r²SCAN+rVV10 predicts that triclinic AuF6Sn [P-1] has a magnetic moment of 0.0 μB/atom. r²SCAN+U predicts that trigonal Na2NiO6Se2 [P-3] has a magnetic moment of 0.0 μB/atom.